1. NaLaIn2Br6 (space group R3): PBEsol enthalpy of formation -1.5 eV/atom
2. Ag4InGa3Sb4 (space group Pm): PET-OMat-S (machine-learned potential) enthalpy of formation 0.1 eV/atom
3. WPbO$_3$ (space group Pm$\bar{3}$m): r²SCAN enthalpy of formation -1.6 eV/atom
4. MAX-phase V$_2$CGe: RPA@r²SCAN enthalpy of formation -0.5 eV/atom
5. BeZnSnPbAs4 (space group I-4): vdW-DF2 enthalpy of formation -0.1 eV/atom
6. In$_5$N$_3$P$_2$ (space group R$\bar{3}$m): PBEsol enthalpy of formation 0.2 eV/atom
7. SnCoF$_6$ (space group R$\bar{3}$): PBEsol enthalpy of formation -2.2 eV/atom
8. Cd$_2$PbS$_2$Se (space group Cmc2$_1$): HSE06 enthalpy of formation -0.6 eV/atom
9. CoCa$_4$ (space group Pm$\bar{3}$m): LDA enthalpy of formation 0.1 eV/atom
10. BiPbCsF$_6$ (space group P312): PET-MAD-S 1.6 (machine-learned potential) enthalpy of formation -2.6 eV/atom
11. HfPt2Ni (space group P4/mmm): HSE06 enthalpy of formation -1.0 eV/atom
12. Sn$_2$Pb$_3$SeTe$_4$ (space group R$\bar{3}$m): r²SCAN enthalpy of formation -0.4 eV/atom
13. Ga$_2$CuTa (space group P4/mmm): BLYP enthalpy of formation 0.0 eV/atom
14. InAgTeSe (space group I2$_1$2$_1$2$_1$): OFR2 enthalpy of formation -0.4 eV/atom
15. Mg3Cd5C4 (space group P-43m): MACE-MPA-0 (machine-learned potential) enthalpy of formation 0.8 eV/atom
16. InNi$_2$Mg (space group P6$_3$/mmc): r²SCAN enthalpy of formation -0.2 eV/atom
17. CoRu$_4$Mo (space group R3): PET-OMat-S (machine-learned potential) enthalpy of formation 0.0 eV/atom
18. Zr4CdGa (space group I422): MACE-MPA-0 (machine-learned potential) enthalpy of formation -0.2 eV/atom
19. K2NaSbO4 (space group I-4): PBEsol+D3 enthalpy of formation -1.7 eV/atom
20. TaMoCN (space group P31m): LDA (remark: doubtful: it includes the strain energy of another functional's geometry) enthalpy of formation -0.7 eV/atom
21. Al$_4$CdO$_7$ (space group C2/c): r²SCAN enthalpy of formation -2.9 eV/atom
22. Al$_2$Cu$_3$Co (space group Cmmm): r²SCAN+rVV10 enthalpy of formation -0.1 eV/atom
23. Sr$_3$CaBa$_2$F$_6$ (space group C2/m): r²SCAN+SOC enthalpy of formation -3.1 eV/atom
24. AlNiRuMo (space group F$\bar{4}$3m): r²SCAN+rVV10 enthalpy of formation -0.2 eV/atom